Relaxed structures from a DFT study of Al on Hf's site near the interface of amorphous HfO2 on amorphous InGaZn4O7

They can include metastable forms and reference structures, such as a clean host or a free molecule. Learned potentials proposed many of the starting structures, and made any amorphous part.

A periodic cell (AlGa11Hf39In11O157Zn44, charge +1), relaxed in HSE06:
263
Lattice="11 0 0 0 11 0 0 0 26.5684" pbc="T T T"
O 4.4 8.596 0.043
O 10.942 7.12 0.534
O 2.948 6.462 0.581
In 1.507 2.515 0.837
O 6.77 8.979 0.882
O 9.715 9.507 0.861
Zn 0.166 10.798 1.032
Zn 7.334 7.11 1.099
O 6.155 5.554 1.309
Zn 2.856 8.387 1.322
Zn 5.874 1.796 1.431
O 1.294 4.481 1.439
O 1.859 9.971 1.482
In 7.98 10.522 1.537
O 5.144 10.976 1.498
Zn 4.386 6.011 1.922
O 10.876 1.597 1.993
Zn 3.31 0.06 2.189
Zn 10.171 7.918 2.187
O 7.815 1.44 2.251
O 2.619 1.872 2.481
Zn 5.549 9.179 2.47
O 5.369 3.236 2.596
Ga 9.302 2.36 2.742
O 8.875 4.117 2.683
Zn 6.894 4.366 2.705
O 8.423 7.236 2.774
O 4.231 7.839 2.775
Zn 1.452 5.167 3.211
O 3.435 5.465 3.606
O 7.047 9.96 3.563
Zn 0.973 1.847 3.733
O 0.098 6.496 3.667
In 3.72 3.224 3.76
O 10.265 9.15 3.927
O 3.963 10.561 4.033
In 9.024 5.689 4.125
Zn 5.762 0.203 4.421
O 1.713 3.539 4.442
Zn 8.2 8.646 4.402
O 9.953 1.865 4.48
Ga 3.689 7.144 4.47
O 7.065 4.862 4.627
O 2.196 8.331 4.63
Zn 10.126 10.925 4.72
Ga 0.401 7.926 4.799
O 1.255 0.298 5.142
O 4.983 2.071 5.065
Ga 2.72 10.028 5.215
Zn 6.339 3.357 5.515
O 8.258 7.176 5.669
O 5.049 7.407 5.654
O 10.001 4.923 5.858
Zn 0.995 4.63 5.966
Zn 9.534 3.027 6.099
Zn 6.498 6.135 6.077
O 8.902 10.435 6.131
O 5.996 10.845 6.399
O 2.241 6.007 6.453
O 0.032 7.925 6.593
Ga 1.151 1.31 6.718
Zn 4.642 1.293 6.801
O 7.742 2.401 6.76
Zn 5.332 8.973 6.777
O 5.346 4.513 6.925
O 3.318 9.537 6.915
Ga 7.667 0.49 6.969
O 0.406 2.946 6.985
In 9.449 6.529 7.318
Zn 10.148 9.557 7.382
O 2.826 1.127 7.458
Zn 3.666 5.251 7.511
Zn 1.89 7.543 7.671
O 0.106 0.259 7.816
O 7.638 5.487 7.995
In 6.575 3.627 8.441
O 6.324 8.309 8.368
O 5.225 2 8.546
Ga 2.662 10.429 8.509
O 10.69 5.562 8.736
O 7.685 0.214 8.775
Zn 0.628 3.853 8.795
O 9.379 8.402 8.79
O 3.518 6.856 8.903
O 1.47 9.045 8.899
O 2.6 4.107 8.971
Zn 3.315 2.322 9.266
Ga 0.256 0.919 9.54
Zn 4.625 8.334 9.495
Zn 5.792 0.505 9.626
In 6.73 6.45 9.584
O 4.215 10.237 9.629
In 7.691 9.312 9.848
O 2.054 0.733 9.885
O 10.708 2.574 9.971
O 5.402 4.859 10.089
In 10.891 8.965 10.317
O 7.379 3.03 10.402
Zn 8.329 1.3 10.5
In 3.35 5.469 10.484
Ga 10.301 5.931 10.467
O 10.088 10.927 10.52
O 8.444 6.14 10.835
O 6.113 7.985 10.873
O 4.026 2.092 11.127
O 0.508 7.156 11.079
O 6.953 10.979 11.148
Zn 5.571 3.293 11.408
Zn 8.435 4.262 11.49
O 8.945 8.852 11.541
In 3.38 10.984 11.557
O 10.428 4.557 11.71
Zn 10.717 2.617 11.978
O 3.738 6.961 12.017
O 1.634 9.828 11.973
O 2.307 4.606 12.101
Zn 2.068 7.957 12.101
Zn 9.338 10.582 12.369
Zn 2.654 2.64 12.487
Zn 8.323 7.318 12.536
O 9.057 1.568 12.589
Ga 5.185 7.977 12.555
O 4.766 9.765 12.607
Zn 6.411 10.803 13.018
Zn 0.616 5.401 13.068
O 0.965 1.846 13.236
O 5.086 3.993 13.214
O 8.09 4.214 13.373
O 3.66 0.905 13.525
O 6.532 7.048 13.465
Zn 1.056 10.879 13.635
Zn 3.419 5.043 13.683
O 1.442 7.148 13.746
O 6.455 1.653 13.797
Zn 6.432 5.111 13.939
O 9.581 6.57 13.864
O 10.255 9.896 13.95
Ga 8.107 2.435 13.954
Zn 10.762 8.023 14.343
O 7.252 9.56 14.301
O 2.85 3.185 14.446
O 0.058 4.17 14.588
Zn 4.026 10.279 14.647
Hf 4.708 2.29 14.696
O 4.482 8.284 14.755
Al 1.161 2.814 14.987
O 2.053 9.893 15.039
Hf 9.313 5.063 15.202
Hf 2.574 7.722 15.39
O 3.115 5.801 15.455
Hf 6.571 7.824 15.511
Hf 8.855 10.161 15.46
O 9.967 1.154 15.605
O 8.46 3.192 15.649
O 7.271 5.705 15.635
O 0.393 1.236 15.831
O 4.776 0.739 16.041
O 5.029 3.787 16.106
O 8.496 8.225 16.128
O 0.653 7.779 16.167
O 7.634 0.535 16.337
O 1.748 3.312 16.689
O 10.296 9.806 16.787
O 9.671 5.828 17.008
O 5.438 6.706 16.977
O 5.96 9.186 16.96
Hf 1.304 10.167 17.002
Hf 3.284 4.608 17.095
O 2.921 8.785 17.17
Hf 8.814 1.977 17.338
Hf 6.499 4.877 17.441
Hf 10.173 7.803 17.534
Hf 5.928 0.152 17.557
O 2.059 0.693 17.931
O 10.221 3.414 18.064
Hf 4.533 8.056 18.134
O 7.431 3.214 18.193
O 10.292 0.908 18.347
Hf 0.95 2.277 18.347
O 2.915 6.249 18.276
O 4.846 4.434 18.506
O 0.586 9.114 18.709
O 7.663 0.615 18.802
O 7.665 5.988 18.773
O 8.815 8.692 18.917
O 4.805 10.007 18.89
O 2.331 3.802 19.069
Hf 9.505 5.04 19.14
O 0.084 6.526 19.055
O 5.223 1.607 19.176
Hf 9.356 10.618 19.616
O 5.595 7.501 19.801
Hf 1.796 5.678 19.963
Hf 4.203 3.307 20.053
Hf 7.672 7.664 20.235
O 0.722 2.026 20.423
Hf 7.229 2.1 20.384
Hf 4.451 0.073 20.512
O 8.653 3.659 20.458
Hf 1.218 8.948 20.55
O 2.708 7.546 20.623
O 2.477 10.469 20.571
O 10.942 4.643 20.698
O 9 1.183 20.856
O 8.984 6.399 20.918
O 10.877 10.423 21.027
O 5.896 3.544 21.064
O 3.434 1.754 21.163
O 3.438 4.924 21.164
O 8.348 9.562 21.26
O 6.255 0.525 21.353
Hf 10.147 2.761 21.499
Hf 4.685 7.445 21.659
Hf 1.654 0.872 21.846
O 4.751 9.509 21.824
O 10.955 7.991 22.03
O 6.727 7.994 22.114
O 1.343 5.912 22.307
Hf 10.182 5.885 22.442
O 5.685 5.931 22.585
O 7.638 2.507 22.657
Hf 6.643 10.028 22.67
Hf 9.913 9.901 22.843
O 10.862 1.157 22.926
O 1.625 3.117 22.852
O 1.609 9.694 22.917
Hf 6.468 4.122 22.994
Hf 2.818 4.592 23.086
O 10.239 3.934 23.166
O 3.545 7.366 23.331
O 8.229 5.504 23.421
Hf 1.5 7.67 23.463
O 8.294 10.912 23.535
O 4.545 3.508 23.609
O 2.467 0.947 23.742
O 8.83 8.313 23.77
Hf 7.114 7.116 24.08
O 5.7 0.624 24.211
O 6.073 8.927 24.446
Hf 0.445 2.464 24.516
O 10.911 6.725 24.465
Hf 7.693 1.523 24.608
O 10.8 9.681 24.713
O 2.401 5.7 24.77
Hf 4.063 1.887 24.853
Zn 9.088 4.169 24.879
Hf 1.855 10.431 24.946
O 7.153 3.597 24.966
O 9.492 2.108 25.083
O 5.601 6.114 25.2
O 2.127 8.42 25.262
Hf 3.9 7.14 25.402
O 2.341 2.935 25.523
Hf 9.84 8.122 25.639
O 10.933 4.134 25.703
O 3.65 0.038 25.769
O 8.18 7.029 25.89
O 0.82 0.884 26.001
Hf 5.548 10.188 26.036
O 7.259 0.388 26.277
Zn 5.901 4.415 26.271
O 5.078 2.626 26.382
Hf 1.069 5.645 26.375

A periodic cell (AlGa11Hf39In11O157Zn44, charge +1), relaxed in HSE06:
263
Lattice="11 0 0 0 11 0 0 0 26.5684" pbc="T T T"
O 4.407 8.585 0.083
O 10.949 7.111 0.533
O 2.958 6.453 0.605
In 1.513 2.506 0.837
O 6.768 8.956 0.911
O 9.72 9.495 0.864
Zn 0.17 10.787 1.034
Zn 7.343 7.092 1.099
O 6.161 5.54 1.307
Zn 5.889 1.777 1.439
O 1.293 4.468 1.441
Zn 2.875 8.363 1.398
O 1.877 9.962 1.446
O 5.159 10.959 1.506
In 7.98 10.498 1.556
O 10.883 1.583 1.999
Zn 4.41 6.02 1.966
Zn 3.32 0.05 2.178
O 7.83 1.424 2.245
Zn 10.168 7.908 2.182
O 2.63 1.86 2.473
Zn 5.535 9.136 2.504
O 5.391 3.214 2.602
Ga 9.309 2.352 2.742
O 8.884 4.11 2.681
Zn 6.904 4.357 2.703
O 8.425 7.227 2.777
O 4.21 7.806 2.857
Zn 1.458 5.154 3.204
O 3.442 5.414 3.599
O 7.033 9.95 3.577
Zn 0.979 1.831 3.724
O 0.102 6.494 3.664
In 3.73 3.204 3.752
O 10.244 9.155 3.928
O 3.948 10.577 4.038
In 9.032 5.684 4.123
Zn 5.749 0.179 4.447
O 1.713 3.519 4.433
Zn 8.196 8.65 4.414
O 9.947 1.868 4.486
O 7.078 4.862 4.628
Ga 3.595 7.042 4.597
O 2.168 8.348 4.599
Zn 10.111 10.932 4.725
Ga 0.385 7.934 4.791
O 1.242 0.298 5.131
O 4.996 2.063 5.067
Ga 2.705 10.024 5.204
Zn 6.353 3.351 5.505
O 8.266 7.178 5.671
O 5.024 7.38 5.705
Zn 1.026 4.657 5.924
O 10.023 4.936 5.861
Zn 9.543 3.037 6.098
Zn 6.501 6.135 6.074
O 8.875 10.426 6.124
O 2.345 6.074 6.243
O 5.962 10.826 6.432
O 0.061 7.937 6.599
Ga 1.154 1.324 6.698
Zn 4.647 1.319 6.811
O 7.743 2.401 6.761
O 5.34 4.493 6.91
Zn 5.274 8.938 6.851
O 3.238 9.481 6.925
Ga 7.644 0.486 6.967
O 0.435 2.974 6.962
In 9.447 6.545 7.318
O 2.828 1.105 7.434
Zn 10.143 9.57 7.37
Zn 3.686 5.314 7.457
Zn 1.976 7.67 7.573
O 0.074 0.295 7.784
O 7.613 5.519 7.992
In 6.561 3.653 8.44
O 6.228 8.33 8.464
Ga 2.648 10.458 8.526
O 5.2 2.026 8.567
O 10.682 5.588 8.728
O 7.653 0.229 8.775
Zn 0.602 3.875 8.768
O 3.483 6.875 8.778
O 9.342 8.422 8.771
O 2.573 4.147 8.937
O 1.444 9.095 8.92
Zn 3.292 2.366 9.264
Ga 0.228 0.954 9.508
Zn 5.761 0.506 9.62
In 6.715 6.498 9.588
Zn 4.532 8.311 9.702
O 4.177 10.255 9.669
O 2.027 0.798 9.863
O 10.65 2.607 9.927
In 7.673 9.345 9.874
O 5.369 4.921 10.096
In 10.845 8.988 10.286
O 7.351 3.07 10.406
In 3.308 5.544 10.418
Zn 8.303 1.331 10.48
Ga 10.297 5.97 10.457
O 10.054 10.964 10.477
O 8.445 6.161 10.82
O 6.262 8.027 10.977
O 6.932 0.023 11.149
O 3.974 2.152 11.142
O 0.496 7.196 11.079
Zn 5.527 3.343 11.395
Zn 8.437 4.298 11.475
O 8.977 8.891 11.548
In 3.337 0.049 11.575
O 3.748 7.354 11.566
O 10.452 4.6 11.697
Zn 10.697 2.658 11.926
O 1.574 9.955 12.028
O 2.41 4.748 12.14
Zn 2.033 8.086 12.066
Zn 9.404 10.628 12.349
Zn 2.624 2.714 12.502
Zn 8.253 7.359 12.503
O 9.055 1.586 12.572
Ga 5.177 8.04 12.579
O 4.748 9.833 12.643
Zn 0.672 5.458 13.025
Zn 6.415 10.829 13.009
O 0.937 1.959 13.186
O 5.063 3.965 13.241
O 8.101 4.229 13.362
O 6.463 6.981 13.461
O 3.608 0.937 13.551
O 1.494 7.213 13.705
Zn 1.074 10.981 13.727
O 6.447 1.658 13.816
Zn 3.405 4.968 13.827
Ga 8.096 2.443 13.916
Zn 6.426 5.066 13.939
O 9.534 6.644 13.86
O 10.201 9.947 13.985
Zn 10.788 8.057 14.276
O 7.163 9.466 14.262
O 2.808 3.184 14.498
O 0.131 4.332 14.582
Zn 4.032 10.272 14.624
Hf 4.678 2.276 14.712
O 4.464 8.211 14.689
Al 1.078 2.84 15.021
O 2.108 9.841 15.06
Hf 9.346 5.103 15.168
Hf 2.545 7.745 15.417
Hf 8.75 9.99 15.428
O 3.078 5.811 15.519
Hf 6.497 7.734 15.499
O 0.814 0.941 15.64
O 8.618 3.135 15.578
O 7.254 5.633 15.648
O 10.605 1.766 15.681
O 4.834 0.711 16.033
O 4.99 3.773 16.128
O 0.613 7.773 16.137
O 8.434 8.135 16.137
O 7.782 0.528 16.26
O 1.701 3.322 16.743
O 10.248 9.82 16.732
O 5.95 9.166 16.917
O 9.675 5.812 17.018
O 5.411 6.681 16.986
Hf 1.278 10.232 17.012
Hf 3.266 4.593 17.133
O 2.888 8.78 17.222
Hf 8.923 1.997 17.29
Hf 5.983 0.12 17.543
Hf 6.501 4.858 17.469
Hf 10.164 7.792 17.525
O 2.078 0.689 18.035
O 7.474 3.172 18.117
O 10.236 3.407 18.167
Hf 4.515 8.041 18.151
O 10.377 0.874 18.28
O 2.94 6.245 18.326
Hf 0.984 2.293 18.428
O 4.857 4.408 18.529
O 7.716 0.575 18.738
O 0.479 9.182 18.725
O 7.655 5.964 18.787
O 8.784 8.677 18.882
O 4.846 10.003 18.871
O 2.349 3.808 19.123
O 0.108 6.551 19.067
O 5.269 1.593 19.17
Hf 9.513 5.053 19.168
Hf 9.423 10.577 19.566
O 5.602 7.5 19.806
Hf 1.807 5.679 20.011
Hf 4.228 3.303 20.087
Hf 7.679 7.676 20.248
Hf 7.249 2.061 20.318
O 8.626 3.663 20.449
Hf 4.463 0.06 20.498
O 0.707 2.042 20.476
Hf 1.218 8.941 20.537
O 2.72 7.556 20.637
O 2.49 10.448 20.577
O 10.929 4.654 20.73
O 9.024 1.165 20.774
O 8.99 6.409 20.929
O 10.902 10.428 21.041
O 5.934 3.494 21.073
O 3.442 1.735 21.153
O 3.495 4.946 21.178
O 8.387 9.545 21.236
O 6.277 0.518 21.337
Hf 10.09 2.752 21.529
Hf 4.709 7.426 21.669
O 4.759 9.504 21.819
Hf 1.655 0.858 21.853
O 10.981 7.982 22.021
O 6.734 8.008 22.124
O 1.379 5.905 22.304
Hf 10.203 5.885 22.454
O 5.745 5.914 22.584
O 7.764 2.506 22.652
Hf 6.638 10.043 22.686
Hf 9.926 9.878 22.84
O 10.869 1.167 22.931
O 1.69 3.134 22.883
O 1.623 9.689 22.926
Hf 6.535 4.096 22.978
Hf 2.876 4.606 23.11
O 10.278 3.933 23.184
O 3.576 7.326 23.34
O 8.262 5.491 23.431
Hf 1.533 7.668 23.457
O 8.315 10.898 23.525
O 4.597 3.497 23.604
O 2.46 0.944 23.754
O 8.853 8.29 23.761
Hf 7.124 7.101 24.078
O 5.736 0.61 24.182
Hf 0.49 2.461 24.512
O 10.941 6.723 24.46
O 6.081 8.912 24.459
Hf 7.735 1.504 24.624
O 10.811 9.674 24.717
Hf 4.09 1.877 24.845
O 2.426 5.688 24.793
Zn 9.122 4.147 24.888
O 7.18 3.576 24.958
Hf 1.871 10.421 24.965
O 9.527 2.094 25.099
O 5.613 6.108 25.205
O 2.156 8.41 25.254
Hf 3.913 7.134 25.435
O 2.384 2.917 25.538
Hf 9.856 8.113 25.637
O 10.969 4.119 25.71
O 3.683 0.023 25.751
O 8.19 7.028 25.89
O 0.841 0.878 26.011
Hf 5.564 10.165 26.057
O 7.285 0.353 26.273
Zn 5.915 4.402 26.262
O 5.118 2.598 26.372
Hf 1.089 5.641 26.386

A periodic cell (AlGa11Hf39In11O157Zn44, net moment 1 μB), relaxed in HSE06:
263
Lattice="11 0 0 0 11 0 0 0 26.5684" pbc="T T T"
O 4.391 8.617 0.089
O 10.943 7.114 0.525
O 2.943 6.486 0.628
In 1.47 2.507 0.834
O 6.779 8.973 0.881
O 9.72 9.498 0.855
Zn 0.17 10.784 1.033
Zn 7.34 7.101 1.087
O 6.165 5.543 1.308
Zn 5.891 1.792 1.404
Zn 2.858 8.385 1.377
O 1.289 4.473 1.451
O 1.857 9.967 1.523
In 7.989 10.515 1.534
O 5.146 10.979 1.489
Zn 4.405 6.018 1.933
O 10.866 1.584 2.008
Zn 3.317 0.071 2.177
Zn 10.168 7.912 2.17
O 7.817 1.429 2.264
O 2.616 1.876 2.474
Zn 5.551 9.173 2.458
O 5.383 3.224 2.581
O 8.88 4.111 2.696
Zn 6.9 4.364 2.705
Ga 9.3 2.353 2.757
O 8.427 7.231 2.773
O 4.251 7.828 2.815
Zn 1.467 5.164 3.211
O 3.45 5.449 3.609
O 7.052 9.954 3.558
Zn 0.982 1.846 3.723
In 3.731 3.217 3.741
O 0.105 6.489 3.662
O 10.268 9.148 3.917
O 3.977 10.572 4.021
In 9.029 5.691 4.13
Zn 5.776 0.206 4.407
O 1.724 3.532 4.443
Zn 8.204 8.643 4.399
O 9.959 1.865 4.492
Ga 3.687 7.114 4.505
O 7.069 4.87 4.629
O 2.2 8.327 4.615
Zn 10.136 10.923 4.711
Ga 0.405 7.924 4.782
O 5.003 2.075 5.049
O 1.266 0.295 5.116
Ga 2.73 10.025 5.187
Zn 6.352 3.363 5.516
O 8.268 7.175 5.67
O 5.054 7.397 5.681
O 10.016 4.933 5.867
Zn 1.016 4.643 5.952
Zn 9.55 3.037 6.101
Zn 6.511 6.137 6.097
O 8.902 10.427 6.112
O 2.29 6.02 6.4
O 6.008 10.852 6.393
O 0.049 7.915 6.577
Ga 1.169 1.32 6.685
Zn 4.656 1.307 6.784
O 7.757 2.412 6.752
Zn 5.349 8.977 6.78
Ga 7.683 0.503 6.949
O 5.35 4.506 6.92
O 3.323 9.522 6.888
O 0.429 2.957 6.966
In 9.452 6.535 7.334
O 2.841 1.124 7.425
Zn 10.165 9.553 7.354
Zn 3.683 5.264 7.525
Zn 1.945 7.572 7.612
O 0.111 0.267 7.762
O 7.624 5.51 8.011
O 6.334 8.319 8.373
O 5.23 2.007 8.532
In 6.564 3.648 8.455
Ga 2.676 10.427 8.477
O 9.374 8.373 8.739
O 7.708 0.239 8.756
Zn 0.635 3.852 8.777
O 10.641 5.524 8.771
O 1.477 9.046 8.843
O 3.505 6.856 8.895
O 2.6 4.12 8.959
Zn 3.312 2.332 9.258
Ga 0.265 0.892 9.499
Zn 4.635 8.315 9.499
Zn 5.778 0.492 9.584
In 6.754 6.426 9.648
O 4.219 10.224 9.594
O 2.069 0.724 9.846
In 7.695 9.31 9.815
O 10.771 2.557 9.957
O 5.365 4.869 10.069
In 10.906 8.895 10.249
O 7.366 3.092 10.426
O 10.124 10.828 10.41
Zn 8.273 1.335 10.454
In 3.316 5.476 10.497
Ga 10.292 5.874 10.519
O 8.437 6.066 10.921
O 6.1 7.968 10.878
O 0.529 7.116 11.046
O 4.018 2.105 11.104
O 6.927 10.96 11.096
Zn 5.555 3.316 11.4
O 8.932 8.804 11.496
In 3.378 10.983 11.526
Zn 8.448 4.21 11.658
O 10.45 4.529 11.784
O 1.632 9.83 11.941
Zn 10.806 2.595 11.95
O 3.709 6.964 12.012
O 2.328 4.587 12.149
Zn 2.04 7.956 12.123
Zn 9.38 10.563 12.242
O 9.087 1.562 12.315
Zn 2.695 2.622 12.55
Zn 8.301 7.327 12.579
Ga 5.168 7.955 12.574
O 4.736 9.744 12.564
Zn 6.365 10.793 12.949
O 5.163 4.004 13.208
Zn 0.63 5.364 13.164
O 0.981 1.859 13.301
O 3.74 0.937 13.472
O 6.513 7.012 13.461
O 8.219 4.061 13.589
Zn 1.03 10.895 13.581
Zn 3.492 5.033 13.704
O 6.525 1.611 13.79
O 1.386 7.159 13.762
Ga 8.266 2.23 13.883
O 9.571 6.596 13.92
O 10.214 9.972 13.876
Zn 6.525 5.051 14.041
Zn 10.717 8.108 14.316
O 7.183 9.571 14.258
O 2.93 3.187 14.505
Zn 4.054 10.308 14.635
Hf 4.791 2.261 14.707
O 0.079 4.166 14.724
O 4.478 8.296 14.72
O 2.083 9.911 14.941
Al 1.274 2.845 15.117
O 9.254 1.442 15.202
Hf 9.376 5.15 15.355
O 3.134 5.854 15.436
Hf 2.567 7.774 15.371
Hf 8.721 10.332 15.36
Hf 6.533 7.832 15.533
O 7.335 5.887 15.639
O 4.756 0.723 16.046
O 5.144 3.818 16.031
O 0.917 1.282 16.074
O 0.642 7.989 16.142
O 8.464 8.353 16.128
O 8.21 3.718 16.231
O 7.498 0.439 16.549
O 10.246 10.021 16.59
O 1.807 3.518 16.778
Hf 1.261 10.277 16.848
O 5.395 6.586 16.987
O 5.87 9.115 16.99
Hf 3.41 4.707 17.108
O 9.845 6.025 17.123
Hf 8.704 2.024 17.248
O 2.893 8.804 17.154
Hf 6.625 4.722 17.37
Hf 10.095 8.034 17.452
Hf 5.832 0.087 17.667
O 2.069 0.768 17.934
O 10.211 3.524 18.073
Hf 4.478 7.953 18.152
O 10.172 1.03 18.287
Hf 0.898 2.397 18.33
O 2.996 6.277 18.328
O 7.263 2.913 18.36
O 4.898 4.29 18.487
O 0.364 9.412 18.605
O 7.689 5.869 18.745
O 8.771 8.695 18.912
O 7.523 0.372 18.988
O 4.74 9.884 18.963
O 5.076 1.498 19.191
O 2.321 3.819 19.176
Hf 9.549 5.129 19.189
O 0.298 6.891 19.318
Hf 9.359 10.642 19.565
O 5.621 7.443 19.811
Hf 4.179 3.24 20.055
Hf 1.85 5.691 20.064
Hf 7.657 7.691 20.261
O 0.685 2.001 20.398
Hf 7.22 2.027 20.357
O 8.662 3.673 20.416
Hf 1.064 8.776 20.352
O 2.387 10.346 20.482
Hf 4.362 10.982 20.547
O 2.731 7.587 20.643
O 10.971 4.689 20.686
O 9.012 1.166 20.843
O 8.991 6.424 20.919
O 10.874 10.346 21.026
O 5.875 3.447 21.089
O 3.351 1.672 21.18
O 3.551 5.002 21.169
O 8.341 9.535 21.268
O 6.17 0.509 21.399
Hf 10.12 2.761 21.481
Hf 4.686 7.395 21.651
Hf 1.588 0.734 21.782
O 4.7 9.453 21.884
O 10.946 8 22.043
O 6.708 7.99 22.127
O 1.383 5.946 22.3
Hf 10.207 5.902 22.459
O 5.729 5.905 22.629
O 7.731 2.495 22.656
Hf 6.592 10.038 22.694
Hf 9.869 9.857 22.812
O 10.858 1.192 22.877
O 1.714 3.271 22.927
Hf 6.513 4.079 22.965
O 1.655 9.733 22.951
O 10.282 3.944 23.143
Hf 2.936 4.695 23.116
O 3.552 7.265 23.339
O 8.263 5.491 23.421
Hf 1.53 7.725 23.427
O 8.278 10.877 23.545
O 4.599 3.5 23.621
O 2.35 1.012 23.748
O 8.832 8.265 23.757
Hf 7.102 7.084 24.074
O 5.713 0.593 24.212
O 10.952 6.731 24.448
Hf 0.531 2.472 24.456
O 6.054 8.894 24.473
Hf 7.737 1.514 24.609
O 10.79 9.664 24.688
Hf 4.048 1.891 24.834
O 2.449 5.673 24.847
Zn 9.129 4.135 24.856
Hf 1.837 10.445 24.946
O 9.535 2.099 25.046
O 7.176 3.584 24.955
O 5.593 6.123 25.238
O 2.149 8.427 25.243
Hf 3.898 7.158 25.439
O 2.379 2.904 25.576
Hf 9.849 8.102 25.617
O 3.651 0.028 25.724
O 10.973 4.114 25.697
O 8.188 7.013 25.887
O 0.812 0.875 26.021
Hf 5.551 10.191 26.031
Zn 5.905 4.405 26.248
O 7.269 0.393 26.285
O 5.097 2.607 26.355
Hf 1.081 5.634 26.384
